DFT results

Q: What does BLYP+D3(BJ) give for BeCd3S4 (P-43m, No. 215) (+1% biaxial strain in the (001) plane)?
A: The static dielectric constant κ is 9.5.

Q: What does GGA-PBEsol give for CsLiSO4 (F-43m, No. 216)?
A: The static dielectric constant κ is 6.2.

Task: estimate the GGA-PBEsol result for AgBS2 (Cc, No. 9) (at 4 GPa) (remark: doubtful).
Answer: static dielectric constant κ 10.0

Task: estimate the GGA-PBEsol result for LiTiRuSb (F-43m, No. 216).
Answer: static dielectric constant κ 37.0

Q: What does GGA-PBEsol give for ordered Si0.5Ge0.5 (P21, No. 4) (-2% uniaxial strain along [100])?
A: The static dielectric constant κ is 29.2.

Q: What does r2SCAN meta-GGA give for In3GaAlP5 (Cm)?
A: The static dielectric constant κ is 11.8.

Q: What does r2SCAN+D3(BJ) give for Rb2CdGeSe4 (I-42m, No. 121)?
A: The static dielectric constant κ is 7.9.

Q: What does GGA-PBEsol give for YAgS2 (P-421m, No. 113) (remark: doubtful)?
A: The static dielectric constant κ is 17.7.

Task: estimate the GGA-PBEsol result for K2SrSnTe4 (I-42m) (+1.5% uniaxial strain along [100], other dimensions held) (remark: doubtful).
Answer: static dielectric constant κ 11.8

Q: What does GGA-PBEsol give for Cs2GeS3 (C2/m, No. 12)?
A: The static dielectric constant κ is 8.5.

Task: estimate the GGA-PBEsol result for Sc2BaSnO6 (R3, No. 146) (on the lattice of Sc2PbSnO6).
Answer: static dielectric constant κ 16.3

Task: estimate the GGA-PBEsol result for NaNbS3 (R-3).
Answer: static dielectric constant κ 19.0